Simulation summary

r²SCAN gives O at the Σ5 (210)[001] symmetric tilt grain boundary in fcc Rh (most stable interstitial site, one solute atom per 0.81 nm²) (remark: this method missed its lab check) a segregation energy relative to an interstitial site in bulk Rh (negative = favorable segregation) of -1.50 eV.